[r²SCAN] InGaZnO4 (amorphous, low density, 5.24 g/cm³), O atom (bonded to 2 Ga and 1 Zn; 2.37 Å from the defect) at interstitial H (charge -1; as a hydroxyl; nearest metals In at 2.6 Å, Zn at 2.6 Å, Ga at 3.0 Å, Ga at 3.0 Å and Ga at 3.1 Å) (remark: not checked against measurements; a learned potential made the glass; metals trap two of the electrons, and in HSE06 such forms are almost never as stable as charge +1; without the cell's charged background, about 0.2 eV higher per unit of positive charge; with the core hole its sign may differ): initial-state O 1s binding-energy shift (relative to its element's mean in the defect-free film) = -0.21 eV, initial-state O 1s binding-energy shift (relative to the same atom without the defect) = 0.06 eV
[r²SCAN] a-InZnO (In:Zn = 5:1), O atom (bonded to 3 In; 3.49 Å from the defect) at an O vacancy (charge +2; the missing O was bonded to 3 In and 1 Zn; nearest metals Zn at 2.5 Å, In at 2.6 Å, In at 2.7 Å, In at 2.7 Å and In at 3.0 Å) (remark: not checked against measurements; a learned potential made the glass; without the cell's charged background, about 0.2 eV higher per unit of positive charge; with the core hole its sign may differ): initial-state O 1s binding-energy shift (relative to its element's mean in the defect-free film) = 0.53 eV, initial-state O 1s binding-energy shift (relative to the same atom without the defect) = 0.18 eV
[r²SCAN] amorphous mixed oxide of indium, gallium and zinc in the atomic proportions 4:1:1, O atom (bonded to 2 In and 1 Ga; 2.43 Å from the defect) at an O vacancy (charge +2; the missing O was bonded to 3 In and 1 Ga; nearest metals In at 2.2 Å, In at 2.4 Å, Ga at 2.6 Å, In at 2.8 Å and In at 3.8 Å) (remark: not checked against measurements; a learned potential made the glass; without the cell's charged background, about 0.2 eV higher per unit of positive charge; with the core hole its sign may differ): initial-state O 1s binding-energy shift (relative to its element's mean in the defect-free film) = 0.58 eV, initial-state O 1s binding-energy shift (relative to the same atom without the defect) = 0.41 eV
[r²SCAN] amorphous Ga-Zn oxide (Ga:Zn = 2:1), O atom (bonded to 2 Ga and 1 Zn; 3.60 Å from the defect) at interstitial H (charge +1; as a hydroxyl; nearest metals Ga at 2.4 Å, Ga at 2.5 Å, Zn at 2.8 Å, Zn at 2.9 Å and Zn at 3.3 Å) (remark: not checked against measurements; a learned potential made the glass; includes a lasting rearrangement of the glass; without the cell's charged background, about 0.2 eV higher per unit of positive charge; with the core hole its sign may differ): initial-state O 1s binding-energy shift (relative to its element's mean in the defect-free film) = 0.12 eV, initial-state O 1s binding-energy shift (relative to the same atom without the defect) = 0.27 eV
[r²SCAN] amorphous Ga2O3, O atom (bonded to 3 Ga; 2.45 Å from the defect) at an O vacancy (charge 0; the missing O was bonded to 4 Ga; nearest metals Ga at 1.5 Å, Ga at 1.8 Å, Ga at 2.3 Å, Ga at 2.3 Å and Ga at 3.4 Å) (remark: not checked against measurements; a learned potential made the glass; with the core hole its sign may differ): initial-state O 1s binding-energy shift (relative to its element's mean in the defect-free film) = -0.39 eV, initial-state O 1s binding-energy shift (relative to the same atom without the defect) = 0.36 eV
[r²SCAN] amorphous In-Ga oxide (In:Ga = 3:1), O atom (bonded to 2 In and 1 Ga; to 3 In and 1 Ga without the defect; 2.85 Å from the defect) at an O vacancy (charge 0; the missing O was bonded to 2 In and 1 Ga; nearest metals Ga at 1.6 Å, In at 2.0 Å, In at 2.2 Å, Ga at 3.0 Å and In at 3.5 Å) (remark: not checked against measurements; a learned potential made the glass; with the core hole its sign may differ): initial-state O 1s binding-energy shift (relative to its element's mean in the defect-free film) = 0.15 eV, initial-state O 1s binding-energy shift (relative to the same atom without the defect) = 0.10 eV
[r²SCAN] amorphous mixed oxide of indium, gallium and zinc in the atomic proportions 1:2:1, O atom (bonded to 2 In and 1 Ga; 2.76 Å from the defect) at an O vacancy holding two H (charge 0; as two H on metals; the missing O was bonded to 3 In; nearest metals In at 2.1 Å, In at 2.1 Å, In at 2.1 Å, Ga at 3.2 Å and Zn at 3.7 Å) (remark: not checked against measurements; a learned potential made the glass; with the core hole its sign may differ): initial-state O 1s binding-energy shift (relative to its element's mean in the defect-free film) = -0.39 eV, initial-state O 1s binding-energy shift (relative to the same atom without the defect) = 0.17 eV
[r²SCAN] amorphous mixed oxide of indium, gallium and zinc in the atomic proportions 1:1:4, O atom (bonded to 2 Ga and 1 Zn; 3.71 Å from the defect) at an O vacancy (charge +2; the missing O was bonded to 2 In, 1 Ga and 1 Zn; nearest metals In at 1.9 Å, Zn at 2.0 Å, Ga at 2.4 Å, In at 2.6 Å and Zn at 3.2 Å) (remark: not checked against measurements; a learned potential made the glass; without the cell's charged background, about 0.2 eV higher per unit of positive charge; with the core hole its sign may differ): initial-state O 1s binding-energy shift (relative to its element's mean in the defect-free film) = 0.33 eV, initial-state O 1s binding-energy shift (relative to the same atom without the defect) = -0.20 eV